Computed values

According to optB88-vdW//rev-vdW-DF2, the reaction of adsorbed cyclo[CCCH₂CH₂CCHCH₂CH] with adsorbed O to adsorbed cyclo[CCCH₂CH₂CCCH₂CH] and OH on Ru(0001) (remark: the same calculation in rev-vdW-DF2 missed its lab check) has a transition-state energy relative to the separately adsorbed reactants of 1.40 eV.
According to optB88-vdW//rev-vdW-DF2, the reaction MoHF₅* + H* → MoF₅* + H₂* on the Mo(110) surface (remark: the same calculation in rev-vdW-DF2 missed its lab check; only an estimate, as no saddle converged) has a transition-state energy relative to the separately adsorbed reactants of 1.07 eV.